We ran r²SCAN on WMo2N3 (space group P63/mmc, No. 194) (5 GPa) and found that its V/N is 9.9 Å^3/atom.

When NaBaCeSbO6 (space group F-43m) is calculated with MACE-MPA-0 (machine-learned potential), the V/N is 15.2 Å^3/atom.